We ran r2SCAN meta-GGA on Rb2Li2HfSe4 in C222 and found that its volume is 30.0 Å3/atom.